Simulation summary

Calculations on an O atom (of a hydroxyl; neighbours Zn at 1.96 Å (which has 4 O), In at 2.30 Å (5 O), In at 2.49 Å (7 O); H at 0.984 Å; 0.98 Å from the defect) at interstitial H (charge -1; as a hydroxyl; nearest metals In at 2.3 Å, Zn at 2.3 Å, In at 2.4 Å, In at 2.5 Å and In at 2.9 Å) in amorphous oxide of In and Zn in the atomic ratio 2:1 with r²SCAN ΔSCF (remark: a learned potential made the glass; it may ionize in a larger cell; metals trap two of the electrons, and in HSE06 such forms are almost never as stable as charge +1; includes a lasting rearrangement of the glass; without the cell's charged background, about 0.2 eV higher per unit of positive charge) yield an O 1s binding energy relative to the average for oxygen in the defect-free film of 1.10 eV. With r²SCAN-D4//PBE0-D3(BJ), we obtain for the gas-phase reaction ZrCp2(NEtMe)2 → ZrCp2(NEtMe) + NEtMe (remark: not checked against measurements) a bond dissociation enthalpy (BDE) at 298 K of 268.2 kJ/mol. Calculations on one hydrogen atom at an oxygen vacancy site in a-InGaZnO4 (cooling rate of 270 K/ps) with HISS (remark: a learned potential made the glass; not checked against measurements; leaves out levels buried in the valence band; some of its traps are shallow in r2SCAN, and may ionise in a larger cell) yield a scatter (standard deviation) over sites of the occupied Kohn-Sham defect level, q = -1 of 0.57 eV. With PBE0-D3(BJ) on r²SCAN+rVV10 geometries, we obtain for the reaction Ge-O + H2O → Ge-OH + H-O of one molecule with one Ge-O bond in amorphous phase of GeO2 (single site chosen for a low-energy TS and product: bond length 1.77 Å, Ge under attack bound to 4 O, departing O bound to 2 Ge with a bond angle of 114°) (remark: not checked against measurements; a learned potential made the glass) a reactant complex energy with respect to the isolated molecule and the empty glass of -0.43 eV.